First-principles data

An ordered monolayer of the phosphonic acid C10H6F17O3P (R-PO(OH)2 → RPO3H* + H*, R = 1H,1H,2H,2H-perfluorodecyl, H* on a surface anion) on bare tetragonal SrTiO3(001), TiO2-ended (2.2 molecules/nm², 2 per cell) was studied in rev-vdW-DF2, where its number of gauche bonds in the tails equals 2 per cell, its mean number of bonds to the surface equals 2.5 per molecule, its mean bond length from the molecule's O to the surface's Ti equals 2.01 Å and its bond length from the molecule's F to the surface's Ti equals 2.40 Å.
An ordered monolayer of the phosphonic acid C11H26NO3P (R-PO(OH)2 → RPO3H* + ½ H2, R = 11-aminoundecyl) on adsorbate-free W(110) surface (3.54 molecules/nm², 1 per cell) was studied in rev-vdW-DF2, where its number of gauche bonds in the tails equals 0 per cell, its mean number of bonds to the surface equals 2 per molecule and its mean bond length from the molecule's O to the surface's W equals 2.14 Å.
Within rev-vdW-DF2, an ordered monolayer of the phosphonic acid C4H11O3P (R-PO(OH)2 → RPO3H* + ½ H2, R = butyl) on adsorbate-free Pt(111) surface (4.28 molecules/nm², 2 per cell) is found to have a number of gauche bonds in the tails of 0 per cell, a mean number of bonds to the surface of 2 per molecule and a mean bond length from the molecule's O to the surface's Pt of 2.17 Å.
An ordered monolayer of the alcohol C8H18O (R-OH → RO* + H*, R = octyl, H* on a surface anion) on clean wurtzite ZnO(101̄0) (4.47 molecules/nm², 3 per cell) was studied in rev-vdW-DF2 (remark: protons moved, so the layer isn't quite the equation's product), where its number of gauche bonds in the tails equals 0 per cell, its mean number of bonds to the surface equals 1 per molecule and its mean bond length from the molecule's O to the surface's Zn equals 1.97 Å.
An ordered monolayer of the carboxylic acid C7H5F9O2 (R-COOH → RCOO* + H*, R = 1H,1H,2H,2H-perfluorohexyl, H* on a surface anion) on clean rutile SnO₂(110) (1.86 molecules/nm², 2 per cell) was studied in rev-vdW-DF2 (remark: sensitive to the slab's thickness), where its number of gauche bonds in the tails equals 0 per cell, its mean number of bonds to the surface equals 2 per molecule and its mean bond length from the molecule's O to the surface's Sn equals 2.17 Å.
An ordered monolayer of the carboxylic acid C5H10O2 (R-COOH → RCOO* + ½ H2, R = butyl) on bare CoSi2(111), ending in a Si-Co-Si trilayer (3.28 molecules/nm², 2 per cell) was studied in rev-vdW-DF2, where its number of gauche bonds in the tails equals 0 per cell, its mean number of bonds to the surface equals 2 per molecule, its mean bond length from the molecule's O to the surface's Si equals 1.83 Å and its bond length from the molecule's O to the surface's Co equals 1.99 Å.
An ordered monolayer of the thiol C12H26S (R-SH → RS* + H*, R = dodecyl, H* on a surface anion) on unmodified RuO₂ (110) surface (5.1 molecules/nm², 2 per cell) was studied in rev-vdW-DF2 (remark: r2SCAN+rVV10's magnetism here may be an artefact; a packing that reacted further is lower, so the layer may not last; without spin, though the layer may be magnetic), where its number of gauche bonds in the tails equals 0 per cell, its mean number of bonds to the surface equals 1 per molecule and its mean bond length from the molecule's S to the surface's Ru equals 2.32 Å.
An ordered monolayer of the thiol C10H5F17S (R-SH → RS* + H*, R = 1H,1H,2H,2H-perfluorodecyl, H* on a surface anion) on unmodified AlN (101̄0) surface (2.59 molecules/nm², 2 per cell) was studied in rev-vdW-DF2 (remark: a packing with broken molecules is lower, so the layer may not last), where its number of gauche bonds in the tails equals 1 per cell, its mean number of bonds to the surface equals 2 per molecule, its mean bond length from the molecule's S to the surface's Al equals 2.41 Å and its bond length from the molecule's F to the surface's Al equals 2.16 Å.
An ordered monolayer of the carboxylic acid C12H24O3 (R-COOH → RCOO* + ½ H2, R = 11-hydroxyundecyl) on adsorbate-free Ag(111) surface (5.56 molecules/nm², 2 per cell) was studied in rev-vdW-DF2, where its number of gauche bonds in the tails equals 0 per cell, its mean number of bonds to the surface equals 2.5 per molecule and its mean bond length from the molecule's O to the surface's Ag equals 2.33 Å.
Within rev-vdW-DF2, an ordered monolayer of the amine C12H27N (R-NH2 → RNH2*, R = dodecyl) on pristine (010) surface of β-Ga₂O₃ (1.46 molecules/nm², 1 per cell) is found to have a number of gauche bonds in the tails of 0 per cell, a mean number of bonds to the surface of 1 per molecule and a bond length from the molecule's N to the surface's Ga of 2.01 Å.
An ordered monolayer of the carboxylic acid C12H22O2 (R-COOH → RCOO* + ½ H2, R = undec-10-enyl) on adsorbate-free Rh(111) surface (4.02 molecules/nm², 1 per cell) was studied in rev-vdW-DF2, where its number of gauche bonds in the tails equals 0 per cell, its mean number of bonds to the surface equals 2 per molecule and its mean bond length from the molecule's O to the surface's Rh equals 2.08 Å.
An ordered monolayer of the amine C8H19N (R-NH2 → RNH2*, R = octyl) on bare WC(0001), ending in W (4.55 molecules/nm², 1 per cell) was studied in rev-vdW-DF2, where its number of gauche bonds in the tails equals 0 per cell, its mean number of bonds to the surface equals 1 per molecule and its bond length from the molecule's N to the surface's W equals 2.33 Å.